Simulation summary

Within HSE06 on r²SCAN geometries, an O atom (bonded to 1 In and 2 Zn; 3.31 Å from the defect) at an O vacancy (charge +2; the missing O was bonded to 1 In and 2 Zn; nearest metals In at 2.3 Å, Zn at 2.5 Å, Zn at 2.8 Å, Ga at 3.2 Å and Ga at 3.4 Å) in amorphous InGaZnO4 of low density (4.75 g/cm³) (remark: such values missed their lab check; a learned potential made the glass) is found to have a quadrupole coupling C_Q of ¹⁷O of 4.98 MHz.